C₇H₈N₄Te in #4 / LAK (remark: doubtful) / m_e*: 5.34 mₑ
C₆H₆BFO₂ in #14, (010) biaxial strain, ε = +1% / rVV10 (remark: doubtful) / m_e*: 2.79 mₑ
Y₂S₂Te in #139 / WC / m_e*: 0.23 mₑ
monoclinic AgCNS, applied [100]–[010] shear of +4.5% / PBEsol (remark: doubtful: it relaxed to a cell whose proportions differ from the given one's by over 8%) / m_e*: 0.59 mₑ
Ti2Pd2GaSb in Ama2, at 10 GPa / PBEsol (remark: doubtful) / m_e*: 0.99 mₑ
C₄H₉NSe₃ in #19 / r²SCAN+D3(BJ) / m_e*: 1.66 mₑ
Hf₂Ni₂AlAs (hafnium nickel aluminum arsenide) in #122 / HSE06 (remark: doubtful) / m_e*: 0.46 mₑ
C₆H₈As₂ in #14, at p = 2 GPa / HLE17 / m_e*: 0.45 mₑ
CsHgTlCl₆ (cesium mercury thallium chloride) in #149, +3% [112̄0] uniaxial strain, lateral dimensions fixed / HSE06 / m_e*: 0.84 mₑ
MgTiN₂ (magnesium titanium nitride) in #166 / r²SCAN+D3(BJ) / m_e*: 0.45 mₑ
ScAgHfS₄ (scandium silver hafnium sulfide) in #74 / PBEsol / m_e*: 0.22 mₑ
CO₂-III in #64, at p = 8 GPa / rVV10 / m_e*: 1.14 mₑ
C8H5ClN4 in P-1, +1% biaxial strain in the (001) plane, other dimensions held / r2SCAN (remark: doubtful: a control may not isolate what it is meant to, or may not be quite as described) / m_e*: 2.37 mₑ
rhombohedral double perovskite Ba₂BiTaO₆ / LDA / m_e*: 0.48 mₑ
Xe in #225, at p = 2 GPa / HSE06+D3 / m_e*: 0.34 mₑ
H₅AsCl₂ in #44 / r²SCAN+D3(BJ) / m_e*: 0.46 mₑ
LaLuAl₂O₆ (lanthanum lutetium aluminum oxide) in #164 / WC / m_e*: 0.38 mₑ
Tl₂SnCl₆ (thallium tin chloride) in #225 / r2SCAN / m_e*: 0.48 mₑ
Mg₂VO₃ (magnesium vanadium oxide) in #71, uniaxial [010] strain of +2% / r2SCAN / m_e*: 0.38 mₑ
Ge₂ZnO₃ in #11 / rev-vdW-DF2 / m_e*: 1.58 mₑ
CsCdCoH₆ (cesium cadmium cobalt hydride) in #149, at p = 3 GPa / r2SCAN / m_e*: 1.07 mₑ
TeAsCl in #156 / LDA / m_e*: 0.18 mₑ
cyclodecasulfur (S) / SOGGA / m_e*: 0.67 mₑ
51R-SiC, uniaxial [0001] strain of +2.4% / PBEsol (remark: doubtful) / m_e*: 0.50 mₑ; vs lab value: unstrained SiC (phase not stated): electron mass = 0.6 m_e
InS (indium sulfide) in #58, uniaxial [100] strain of +3% / TASK / m_e*: 0.73 mₑ; vs lab value: unstrained InS (orthorhombic, Pnnm): electron mass = 0.4 m_e
YScO₄ (yttrium scandium oxide) in #8 / HSE06 / m_e*: 1.35 mₑ
C₂₈H₂₄N₂O₄S₄ in #2, at p = 2 GPa / r²SCAN+D3(BJ) / m_e*: 1.67 mₑ
C10H4Cl2N2S in P-1, at 6 GPa / LDA (remark: doubtful) / m_e*: 1.40 mₑ
InSc₂Al₄N₇ (indium scandium aluminum nitride) in #160, in the unit cell of InGa₂Al₄N₇ / r2SCAN (remark: doubtful) / m_e*: 1.77 mₑ
Sr₂ZrTiO₆ (strontium zirconium titanium oxide) in #99 / PBEsol (remark: doubtful) / m_e*: 0.67 mₑ
LuBiC₃N₆ in #146, (0001) biaxial strain, ε = -2% / PBEsol / m_e*: 1.13 mₑ
chalcopyrite ZnSiAs₂ in #122, +3.6% [001] uniaxial strain, lateral dimensions fixed / PBEsol / m_e*: 0.06 mₑ